Ta2AlC (space group P6_3/mmc, hexagonal), F hopping between interstitial positions, in the (001) plane, along the fastest axis | RPBE + harmonic transition-state theory on rescaled r2SCAN geometries and vibrations (remark: not checked against measurements; one saddle of the network is mostly a move of host atoms, with an assumed prefactor) | common logarithm of the diffusion constant in m² s⁻¹ at 100 °C -25.1 | common logarithm of the diffusion constant in m² s⁻¹ at 400 °C -16.8 | common logarithm of the diffusion constant in m² s⁻¹ at 800 °C -12.9 | effective activation energy of diffusivity, −k_B d(ln D)/d(1/T), at 400 °C 1.38 eV | log10 D_0 (D_0 in m²/s, T = 400 °C) -6.4
amorphous InGaZnO4 cooled from the melt at 270 K/ps, Ga atom (bonded to 5 O; 3.55 Å from the defect) at interstitial H (charge +1; as a hydroxyl; nearest metals Ga at 2.4 Å, Zn at 2.5 Å, Ga at 3.2 Å, Ga at 3.3 Å and In at 3.4 Å) | r2SCAN (remark: such values missed their lab check; a learned potential made the glass) | ⁷¹Ga QCC (C_Q) 11.4 MHz | EFG asymmetry parameter η 0.19
4H-SiC, Ir at the Si position, 4H polytype, charge -2, spin 3/2, on the hexagonal site of Si, about C3v symmetry, nucleus: Si with 4 C at 1.83 to 1.90 Å, 3.07 Å from the atom with the most spin, mean of 6 alike | PBEsol on HSE06 geometries | net spin within the atom's Voronoi cell 0.051 electrons
w-AlN, pair made of Li at the Al position and S at the N position, charge +2, spin 3/2, about C3v symmetry, nucleus: Al with 4 N at 1.85 to 1.94 Å and 1 Li at 2.58 Å, 1.94 Å from the atom with the most spin, mean of 3 alike | r2SCAN on HSE06 geometries (remark: the ground state is unsure; the isotropic part lacks core polarization) | ²⁷Al isotropic hyperfine coupling constant -8.06 MHz | axial part b of the aluminum-27 hyperfine interaction (A∥ = A_iso + 2b) 0.76 MHz
H interstitial in amorphous In-Mg-O (In:Mg = 5:1) | r2SCAN (remark: a learned potential made the glass; probably too shallow; leaves out levels buried in the valence band) | σ of the occupied KS level of H over sites, charge -1 0.19 eV
chlorinated α-Al2O3(0001) surface with 5.1 nm⁻² terminal Cl and 5.1 nm⁻² bridging OH, C atom (in C9H24HfN3; bonded to 3 H and N; one of 3 alike) of the adsorbed product of the step O-H* + Hf(NEtMe)4 → O-Hf(NEtMe)3* + HNEtMe, adsorbate coverage of 0.73 per nm² | r2SCAN ΔSCF on r2SCAN+rVV10 geometries (remark: not checked against measurements; the product may have lower forms) | C 1s core-level shift (CLS) vs. C bonded to 3 H and N in gas-phase TEMAH, averaged over 4 such atoms 1.38 eV | initial-state effect on the C 1s CLBE shift, referenced to C bonded to 3 H and N in Hf(NEtMe)4 vapor, mean over 4 such atoms 2.42 eV | final-state relaxation contribution to the C 1s BE shift with respect to C bonded to 3 H and N in the gas-phase tetrakis(ethylmethylamido)hafnium molecule, averaged over 4 such atoms -1.04 eV
TiSi (space group Pnma, orthorhombic), vanadium at the Ti position, chemical potentials bounded by the elemental phases or spontaneous vacancy formation, competing compounds not considered | PBEsol on r2SCAN geometries (remark: not checked against measurements) | heat of solution of bulk vanadium at the Ti-rich limit 0.85 eV | heat of solution of bulk vanadium at the Si-rich limit -0.86 eV
the intermediate in the aqueous cleavage of the Si-O bond of Si(CH3)(OH)2-OSiH3 (a cluster model of a low-k organosilicate) by F⁻, 1 further explicit water, etchant at 1 mol/L, associative path; at this point: adduct | B3LYP-D4/C-PCM | Si–O_LG distance (LG: leaving group) 1.780 Å | length of the new Si-F bond 1.801 Å | ∠(new bond, bond to LG) 175 degrees
Al(C2H5)3F on the Al/Ru-terminated (110) surface of RuAl | RPBE//rev-vdW-DF2 (remark: the same calculation in rev-vdW-DF2 missed its lab check; a bond is so stretched that an adsorbate may be little more than its pieces; some starts fell apart, so it may be short-lived) | formation energy relative to Al(s), CH4(g), HF(g) and H2(g) 3.75 eV
TiN(001)–amorphous HfO2–TiN(001) junction with O added at an areal density of 5.2 nm⁻², Ti atom (bonded to 5 N at 2.00 to 2.13 Å and 1 F at 2.17 Å; bonded to the added F; 4.1 Å into the electrode from the electrode's other outer plane) at interstitial F (2.3 Å into the electrode from the electrode's outer plane) in a stack | PBEsol ΔSCF on r2SCAN geometries (remark: atoms' shifts narrowly missed their lab check; one small model of the interface; the stack has a lower, rebuilt form; includes a wider rearrangement of the stack; atoms move off their sites; a lower structure may be missing) | Fermi-level-referenced Ti 2p3/2 binding energy (calibrated with one measured line) 455.41 eV | ΔE_B(Ti 2p) relative to the electrode-interior average without the defect -0.10 eV | Ti 2p ΔBE (initial-state part, ref. mean BE inside the electrode without the defect) -0.06 eV | Ti 2p BE shift due to core-hole screening, relative to the mean line inside the electrode with the defect absent -0.04 eV
a-GaZnO (Ga:Zn = 1:2), O atom (bonded to 2 Ga and 1 Zn; to 2 Ga and 2 Zn without the defect; 3.10 Å from the defect) at interstitial H (charge -1; as a hydroxyl; nearest metals Ga at 2.5 Å, Zn at 2.6 Å, Zn at 2.7 Å, Zn at 2.8 Å and Ga at 2.8 Å) | r2SCAN (remark: not checked against measurements; a learned potential made the glass; metals trap two of the electrons, and in HSE06 such forms are almost never as stable as charge +1; without the cell's charged background, about 0.2 eV higher per unit of positive charge; with the core hole its sign may differ) | initial-state oxygen 1s core-electron binding energy minus its mean value in the film without defects 0.41 eV | change in the atom's initial-state O 1s binding energy on introducing the defect -0.01 eV
a-InGaO (In:Ga = 1:5), Ga atom (bonded to 4 O; 2.22 Å from the defect) at interstitial H (charge -1; as a hydroxyl; nearest metals Ga at 2.2 Å, In at 2.6 Å, Ga at 2.8 Å, Ga at 2.8 Å and Ga at 3.1 Å) | r2SCAN (remark: not checked against measurements; a learned potential made the glass; metals trap two of the electrons, and in HSE06 such forms are almost never as stable as charge +1; includes a lasting rearrangement of the glass; without the cell's charged background, about 0.2 eV higher per unit of positive charge; with the core hole its sign may differ) | initial-state gallium 1s core-electron binding energy minus its mean value in the film without defects -0.09 eV | change in the atom's initial-state Ga 1s binding energy on introducing the defect 0.14 eV
the reaction Mo((CH3)3CN)2(N(CH3)2)2* → Mo((CH3)3CN)2(CH3NCH2)(N(CH3)2)* + H* on Mo(321) precovered with 5.4 CH3 per nm², 1.67 nm² cell | RPBE//rev-vdW-DF2 (remark: the barrier may be far too high, as the path may not begin at the reactant's lowest pose; the layer rearranges into a higher form than its reference, and a lower one may exist; the search may have missed a lower arrangement of the layer) | TS energy vs. gas-phase reactant 5.40 eV
bare (0001) surface of θ-TaN ending in an Ta layer, ordered monolayer of the thiol C4H10S (R-SH → RS* + ½ H2, R = butyl), molecules packed at 3.84 per nm², 2 to a cell | BEEF-vdW on rev-vdW-DF2 geometries (remark: this kind of calculation missed its lab check; such changes were mostly too negative) | ΔΦ -1.80 eV
substitutional Hf at the Si site 5.0 Å below the Ni/Si-terminated NiSi(010) surface, unit cell with b < a < c | r2SCAN+rVV10 on rescaled rev-vdW-DF2 geometries (remark: the same calculation in rev-vdW-DF2 missed its lab check on pure metals) | formation energy of substitutional Hf on the Si site (referenced to the elemental solids) 0.82 eV
polar Pca2₁ phase of HfO2 with 6.25 cat.% Gd and compensating vacancies on 1.56% of O sites, lattice-matched to the polar phase's (001) plane under -3% biaxial strain, own minimum-energy orientation, cation disorder from a single Hf30Gd2O63 SQS | HSE06 on r2SCAN+rVV10 geometries (remark: not checked against measurements; 4f levels left out) | ΔE_HOMO relative to the polar Pca2_1 film, aligned at the anions -0.15 eV | E_CBM − E_CBM(polar Pca21 film), aligned at the anions -0.07 eV
tetragonal BaTiO3 (space group P4mm, tetragonal), Mg at the Ba position | HSE06 (remark: the perfect host is probably unstable at 0 K; this charge state isn't settled) | d_NN(Mg–O) at q = +4 2.01 Å | magnesium displacement from the lattice site in the +4 charge state 0.84 Å
Co(PF3)_ads → Co_ads + PF3_ads on Co/Si-terminated CoSi2(110) | rev-vdW-DF2 (remark: this method puts whole depositions too far uphill) | reaction energy relative to isolated adsorbed species, without coadsorbate interactions -0.19 eV
Si3N4/GaN system (polar GaN orientations), N atom (bonded to 3 Ga at 1.84 to 1.85 Å; 0.0 Å from the defect's centre; 0.9 Å into the GaN from the interface at the N face (000-1) of GaN) at an N dangling bond (backed by three Ga) (charge -1; 0.9 Å into the GaN from the interface at the N face (000-1) of GaN) in a stack | HSE06 ΔSCF (remark: atoms' shifts narrowly missed their lab check; one small model of the interface) | N 1s core-level shift (CLS) from the mean binding energy inside the GaN in the absence of the defect -1.63 eV
amorphous In-Ga-Zn oxide (In:Ga:Zn = 2:1:2), O atom (neighbours Ga at 1.82 Å (which has 4 O), Zn at 2.02 Å (3 O), In at 2.31 Å (6 O), In at 2.42 Å (6 O); 3.15 Å from the defect) at an O vacancy holding one H (charge +1; as H on metal; the missing O was bonded to 3 In and 1 Zn; nearest metals In at 1.8 Å, Zn at 2.0 Å, In at 2.2 Å, Ga at 3.5 Å and Zn at 3.7 Å) | HSE06 on r2SCAN geometries (remark: such values missed their lab check; a learned potential made the glass; includes a lasting rearrangement of the glass) | ¹⁷O quadrupolar coupling constant C_Q -2.84 MHz | EFG asymmetry parameter η 0.86
elementary reaction Al(CH3)2(ads) + ZrF4(ads) → Al(CH3)2F(ads) + ZrF3(ads) on the Al-terminated (110) surface of ZrAl3 (D0_23) | rev-vdW-DF2 (remark: the saddle has no imaginary mode on a rigid slab) | d(Zr–F) at the transition state for the bond being cleaved 3.20 Å | aluminum-fluorine distance in the activated complex (bond being formed) 1.93 Å | Q_ads^TS (Bader, net) -1.35 e | ZPE difference between transition state and initial state -0.01 eV
amorphous multicomponent oxide with In, Ga and Zn cations in a mole ratio of 1:3:6, Zn atom (with a share of the trapped electrons; neighbours O at 1.96, 2.02 and 2.03 Å; nearest metal Zn at 2.40 Å; 1.83 Å from the defect) at an O vacancy holding one H (charge -1; as H on metal; the missing O was bonded to 4 Zn; nearest metals Zn at 1.6 Å, Zn at 1.8 Å, Zn at 1.8 Å, Zn at 2.3 Å and Zn at 3.1 Å) | HSE06 ΔSCF on r2SCAN geometries (remark: not checked against measurements; a learned potential made the glass; metals trap two of the electrons, and in HSE06 such forms are almost never as stable as charge +1; without the cell's charged background, about 0.2 eV higher per unit of positive charge) | zinc 2p core-level binding energy minus its mean value in the film without defects -0.42 eV
Si(100)-2×1 surface saturated with H–Si–Si–OH dimers, all oriented the same way within a row, N atom (in C3HCoNO4; bonded to H, O and Co, and to Si of the surface) of reacted Co(CO)3(NO) (turned into C3HCoNO4 (with H from the slab, on Si)), adsorbate coverage of 0.85 per nm² | r2SCAN+rVV10 (remark: the surface is metastable, as it has a lower form; other products may be lower) | r(N-H) 1.02 Å | r(N-O) 1.43 Å | r(N-Co) 2.03 Å | adsorbate–surface N–Si bond length 1.79 Å | vertical offset Δz from the highest non-H atom of the pre-adsorption surface -0.4 Å
water-induced In–N bond scission in aqueous In(OH)F(H2O)-NHIn(OH)2(H2O) (a molecular model of InN), hydrolysis pathway, in pure water, 3 extra water molecules treated explicitly | PBE0-D3(BJ)/SMD//B3LYP-D4 (remark: this method missed its lab check; includes the metal's uptake of water; the metal may hold too few waters; forms with a further bridge, which can be much lower, were left out) | ΔG_RC relative to isolated reactants (T = 25 °C) -28.9 kJ mol⁻¹ | ΔG(TS) relative to separated reactants (In–N bond breaking, H transfer, 25 °C) 28.3 kJ mol⁻¹
Co (space group Fm-3m), P migration by the interstitial mechanism, ferromagnetic | PBEsol on rescaled RPBE geometries (remark: not checked against measurements) | migration barrier for 3D diffusion without ZPE correction 1.05 eV | 3D diffusion barrier with RPBE zero-point correction 1.03 eV
regular As-As bond with added NH near the interface of Al2O3 on As-terminated GaAs(001), 1.0 Å inside the GaAs from interface 1, where its top As-terminated (001) surface meets Al2O3 | HISS (remark: one site in one model; a lower structure may be missing; the passivant doesn't stay bonded at the defect; the defect moves or rebonds away from this site; not checked against measurements) | binding energy (positive if bound) relative to a free NH radical, charge 0 before and after 3.33 eV
polar orthorhombic (Pca21) Hf0.5Zr0.5O2 with Se on 3.12% of the anion sites, fully relaxed, one Hf16Zr16O62Se2 SQS, uniform shift-across (SA) switching path through Pbcm, O passing through the cation planes | r2SCAN (remark: not checked against measurements) | polarization reversal barrier 99.5 meV per formula unit | relative energy of the reversed state (initial state = 0, dopants not redistributed) -1.3 meV per formula unit | spontaneous polarization P_s (half the switched charge along c) 58.1 μC/cm2
hydroxylated α-cristobalite SiO2(101) (single silanols, 4.9 OH/nm²), band of the Si-O stretch of O bonded to Hf and Si (mixed with the Hf-O stretch of O bonded to Hf and Si; one mode per cell) at the reacting site after the step O-HfCl3* + H2Se → O-HfCl2(SeH)* + HCl (earlier: HfCl4 binds at O-H and loses Cl as HCl), 1.6 nm² supercell | PBEsol (remark: the product may have lower forms) | mean bond distance of the stretching bonds 1.627 Å
TiN (space group Fm-3m, cubic), atomic carbon adsorbed on the (100) surface, C adsorbed at the step and coordinated to 1 Ti at its edge and 1 Ti at its base, on unreconstructed stepped (501) with 10.5 Å terraces and steps parallel to [010], one C every 8.4 Å along the step | PBEsol | vertical position with respect to the bulk-terminated step edge (positive upward) 0.07 Å | lateral position relative to the bulk-terminated step edge (lower-terrace side positive) 1.88 Å | minimum C-Ti distance 1.89 Å
W(110), with half a layer of O in threefold hollows (2×1), band of the symmetric W-N stretch of N bonded to two C and two W (mixed with the torsion of CH3 bonded to N; one mode per cell) at the reacting site after the step SiMe3(NMe2) → SiMe3* + NMe2*, 1.1 nm² cell | PBEsol (remark: such values missed their lab check in r2SCAN+rVV10; the product may have lower forms) | harmonic frequency 321 cm^-1
MgAl2O4 spinel (space group Fd-3m), interstitial Ar | HSE06 (remark: the guest may have taken a host atom's site; this charge state isn't settled) | d_NN(Ar–Mg) at q = +3 2.50 Å
gas-phase ion-pair formation e⁻ + Nb(O)Et3 → Nb(O)Et2⁺ + C2H5⁻ + e⁻ | B2GP-PLYP-D3(BJ)//ωB97X-D3(BJ) (remark: not checked against measurements) | thermodynamic threshold energy at 0 K 9.40 eV